Computed values

MgTiZn6 in P4/mmm; DFT-r2SCAN; N(E) within ~0.4 eV of EF: 0.504 states/eV per atom
PtNi8Si3 in P1, dopants on mutually distant sites; GAM; N(E) within ~0.4 eV of EF: 0.708 states/eV per atom
Mo6Nb2Ti in P-31m; DFT-PBEsol; N(E) within ~0.4 eV of EF: 0.705 states/eV per atom
ZrHf2Co6Si6 in C2/m, neutral hafnium vacancy defect, periodic cell with 30 atoms; r2SCAN+rVV10; N(E) within ~0.4 eV of EF: 0.449 states/eV per atom
ZrTiZn4Al10 in P-1; DFT-PBEsol; N(E) within ~0.4 eV of EF: 0.348 states/eV per atom; energy relative to the composition-weighted average of TiZn2Al5 and ZrZn2Al5 in their C2/m forms: 5.951 meV per atom
MoZr3Si2 in Pmc21, manganese dopant on a molybdenum site, 1/4 substitution; DFT-PBEsol; N(E) within ~0.4 eV of EF: 0.749 states/eV per atom; spin polarisation of the electronic states near the Fermi level: -0.42 %; total spin magnetic moment of the cell: 1.35 Bohr magnetons; largest local magnetic moment (spin contribution): 2.575 Bohr magnetons
InZnSc in P31m, magnesium dopant on a zinc site (next to 3 In and 6 Sc), 1/9 substitution; DFT-r2SCAN; N(E) within ~0.4 eV of EF: 0.596 states/eV per atom
rocksalt InTe, ruthenium dopant on an indium site, 1/16 substitution; AM05; N(E) within ~0.4 eV of EF: 0.410 states/eV per atom
W3TaS2Se6 in P-6m2; HSE06+D3(BJ); N(E) within ~0.4 eV of EF: 0.143 states/eV per atom
SrPdAs in P63/mmc; DFT-PBEsol (remark: doubtful); N(E) within ~0.4 eV of EF: 0.623 states/eV per atom
ordered Sn0.4375Ge0.5625 in Cm, neutral tin vacancy defect (site 4 of 7), periodic cell with 48 atoms; DFT-PBEsol; N(E) within ~0.4 eV of EF: 0.237 states/eV per atom
Al9Cu2Ni2Pt2 in P-3m1; DFT-HSE06; N(E) within ~0.4 eV of EF: 0.172 states/eV per atom
ordered ScSe0.5S0.5 in P63/mmc, phosphorus dopant on a selenium site, 1/8 substitution; HSE03; N(E) within ~0.4 eV of EF: 0.307 states/eV per atom
Al3PtRu4Ti2 in R3m, neutral aluminum-on-titanium antisite defect (next to 6 Al, 1 Pt and 7 Ru), periodic cell with 30 atoms; DFT-PBEsol; N(E) within ~0.4 eV of EF: 0.375 states/eV per atom
ZnYMgCa in F-43m, aluminum dopant on a zinc site, 1/8 substitution; OFR2; N(E) within ~0.4 eV of EF: 0.688 states/eV per atom
Pt3Mg in Cmmm, neutral magnesium-on-platinum antisite defect (next to 2 Mg and 10 Pt), periodic cell with 32 atoms; DFT-r2SCAN; N(E) within ~0.4 eV of EF: 0.582 states/eV per atom
Al2CuCo in Fm-3m, zinc dopant on a copper site, 1/8 substitution; DFT-r2SCAN; N(E) within ~0.4 eV of EF: 0.499 states/eV per atom
CoZn11Ti12N4 in R-3m; DFT (LDA); N(E) within ~0.4 eV of EF: 0.752 states/eV per atom
RhTi3Hf2 in R-3m, neutral hafnium-on-titanium antisite defect, periodic cell with 24 atoms; DFT-HSE06; N(E) within ~0.4 eV of EF: 0.990 states/eV per atom
Zr4AsN2S in P-6m2, neutral Zr vacancy (site 1 of 2), 32-atom cell; DFT-r2SCAN; N(E) within ~0.4 eV of EF: 0.274 states/eV per atom
KReBr6 in R-3, Mn substituting for Re, 1 in 4; BLYP (remark: doubtful: the average over energy may be far from the value at the Fermi level itself, and can even change the other way); N(E) within ~0.4 eV of EF: 0.583 states/eV per atom; spin polarisation of the electronic states near the Fermi level: 50.01 %
W4NbZr in F-43m, neutral zirconium vacancy defect, periodic cell with 24 atoms; DFT-r2SCAN; N(E) within ~0.4 eV of EF: 0.524 states/eV per atom
Au5Y in F-43m, neutral gold vacancy defect (6-fold site), periodic cell with 24 atoms; TM; N(E) within ~0.4 eV of EF: 0.446 states/eV per atom
Ti4O5 in I4/m; LAK; N(E) within ~0.4 eV of EF: 0.509 states/eV per atom
CdI2-type HfTe2, scandium dopant on a hafnium site, 1/9 substitution; r2SCAN+D3(BJ) (remark: doubtful); N(E) within ~0.4 eV of EF: 0.179 states/eV per atom
GaCdZn in P4/nmm; DFT-r2SCAN; N(E) within ~0.4 eV of EF: 0.311 states/eV per atom
Ir3Ru3Zr2HfSc3 in Imm2; MS-B86bl; N(E) within ~0.4 eV of EF: 0.318 states/eV per atom
Al3Ir4Hf in P4/mmm, neutral aluminum-on-hafnium antisite defect, periodic cell with 32 atoms; DFT-PBEsol; N(E) within ~0.4 eV of EF: 0.264 states/eV per atom
Zn15Cu in P-6m2; BEEF-vdW (remark: doubtful); N(E) within ~0.4 eV of EF: 0.188 states/eV per atom
InZr4Te8 in R-3m, neutral nitrogen at an interstitial site, periodic cell with 26 atoms; DFT-r2SCAN; N(E) within ~0.4 eV of EF: 0.316 states/eV per atom
V2Ta5C7 in R-3m; DFT-r2SCAN; N(E) within ~0.4 eV of EF: 0.368 states/eV per atom
Bi5ZnSr8 in I-4, neutral strontium self-interstitial, periodic cell with 28 atoms; DFT-HSE06 (remark: doubtful: a label or description may not fit the structure that was computed); N(E) within ~0.4 eV of EF: 0.311 states/eV per atom